moissanite-6H (carborundum), +1.5% uniaxial strain along [0001]
functional: Tersoff (force field)
E_strain: 3.793 meV per atom
uniaxial tensile stress (negative in compression): 7.768 GPa

trigonal Cu2 Ga1 In1 O4 (#164), -1.2% biaxial strain in the (0001) plane
functional: MACE-MPA-0 (machine-learned potential)
E_strain: 2.519 meV per atom
avg. in-plane stress (+ = tension): -2.607 GPa

HfTi2V2N5 (R3m), +1.6% biaxial strain in the (0001) plane
functional: SevenNet-l3i5 (machine-learned potential)
E_strain: 7.001 meV per atom
avg. in-plane stress (+ = tension): 7.234 GPa

wurtzite gallium mononitride, +2.4% biaxial strain in the (11-20) plane, other dimensions held
functional: DFT-PBEsol
E_strain: 15.88 meV per atom